| crystal | system | functional | remark | sublimation enthalpy at 298 K [kJ/mol] |
|---|---|---|---|---|
| solid C12H27S3Sb (SMILES CC(C)(C)[S][Sb]([S]C(C)(C)C)[S]C(C)(C)C) | molecular crystal, space group P63, 2 formula units per primitive cell, an ordered model of a disordered crystal | r2SCAN-D4//rev-vdW-DF2 | the same calculation in rev-vdW-DF2 missed its lab check on differences between like compounds | 106.7 |
| sublimation Hf2(C6H15NSi)2(NMe2)4(s) → Hf2(C6H15NSi)2(NMe2)4(g) (C6H15NSi has SMILES CC(C)(C)[Si](C)(C)[N-2]) | molecular crystal, space group P21/c, 2 formula units per primitive cell | rev-vdW-DF2 | this method missed its lab check on differences between like compounds; this functional's sublimation energies depend on the pseudopotentials | 151.8 |
| solid MgNb2(C2H6O)2(OEt)12 (C2H6O has SMILES CCO) | molecular crystal, space group P-1, 1 formula unit per primitive cell, an ordered model of a disordered crystal | r2SCAN+rVV10//rev-vdW-DF2 | the same calculation in rev-vdW-DF2 missed its lab check on differences between like compounds | 182.9 |
| sublimation Mg2(thd)2(dmamp)2(s) → Mg2(thd)2(dmamp)2(g) | molecular crystal, space group P-1, 1 formula unit per primitive cell | r2SCAN-D4//rev-vdW-DF2 | the same calculation in rev-vdW-DF2 missed its lab check on differences between like compounds | 145.9 |
| solid C15H30N3O6Sb (SMILES CCN(CC)C(=O)[O][Sb]([O]C(=O)N(CC)CC)[O]C(=O)N(CC)CC) | molecular crystal, space group R-3, 2 formula units per primitive cell | rev-vdW-DF2 | this method missed its lab check on differences between like compounds; this functional's sublimation energies depend on the pseudopotentials | 177.7 |
| sublimation Sn3(Me)6S3(s) → Sn3(Me)6S3(g) | molecular crystal, space group P21/c, 8 formula units per primitive cell | r2SCAN-D4//rev-vdW-DF2 | the same calculation in rev-vdW-DF2 missed its lab check on differences between like compounds | 102.8 |